Compound  Symmetry  Method  Bulk modulus B<sub>0</sub> [GPa]
Ni<sub>8</sub>CuAg<sub>5</sub>  Amm2, orthorhombic  MACE-MPA-0 (machine-learned potential)  130